DFT results

Formula; Case; Theory; Length of the new silicon–oxygen bond in the reaction product [angstrom]
α-cristobalite SiO₂(101) surface with 4.9 single silanol groups/nm²; reaction O-H* + SiH2(NEt2)2 → O-SiH(NEt2)2* + H2 (first ligand exchange), simulation cell of area 1.63 nm²; r2SCAN+rVV10; 1.64